Computed values

- Sb4SSe2Te3 (space group Cm): r2SCAN+D3(BJ) calculated smallest direct gap 0.266 eV